ZnCdHg₄S₂Se₄ (Cm), (100) in-plane biaxial strain of +3% / Stillinger-Weber (force field) / atomic volume: 26.9 Å3/atom
C₈H₁₀N₂ (P2₁/c), pressure: 2 GPa / TASK (remark: doubtful) / average electron effective mass: 1.55 m₀
magnesium pyroarsenate (C2/m), same cell size and shape as Mg₂Ta₂O₇ / PBEsol / optical transition energy (median): 8.794 eV
Zr3Rh2PdAlIn2 (Amm2) / PET-OMAD-S (machine-learned potential) / atomic volume: 18.1 Å3/atom
Hf₂Zr₂CN₃ (P3m1) / optB88-vdW (remark: doubtful: it includes the strain energy of another functional's geometry) / ΔH_f: -1.77 eV atom⁻¹
PtS₂Cl₆ (P1̄) / HSE06+D3(BJ) / calculated electronic band gap: 3.12 eV
HfSnO₄ (P4̄m2) / HSE06 / calculated lowest direct bandgap: 3.482 eV
BaIr2Ga5 (Immm), +4.5% shear strain between [001] and [100] / HSE06 / electronic density of states near the Fermi level (within about 0.2 eV): 0.356 states/eV per atom